First-principles data

r2SCAN gives SiC (F-43m) (under a constant hydrostatic pressure of 8 GPa, in tension along [100], other stresses relaxed, stress and strain counted from the hydrostatic state) an enthalpy per atom at 30% tensile strain relative to zero strain of 1031.2 meV per atom, an enthalpy per atom at 32.5% tensile strain relative to zero strain of 1192.3 meV per atom, an enthalpy per atom at 35% tensile strain relative to zero strain of 1356.4 meV per atom, an enthalpy per atom at 37.5% tensile strain relative to zero strain of 1519.1 meV per atom and an enthalpy per atom at 40% tensile strain relative to zero strain of 1675.8 meV per atom. r2SCAN gives boron arsenide (F-43m) ([11-2] shear on (111) at fixed hydrostatic p = 4 GPa, other σij relaxed, σ and ε taken with respect to the unsheared state at p) a strain enthalpy at 21% shear strain of 186.2 meV per atom, a strain enthalpy at 24.5% shear strain of 240.5 meV per atom, a strain enthalpy at 28% shear strain of 298.0 meV per atom, a strain enthalpy at 31.5% shear strain of 357.6 meV per atom, a strain enthalpy at 35% shear strain of 418.8 meV per atom and a strain enthalpy at 38.5% shear strain of 481.0 meV per atom.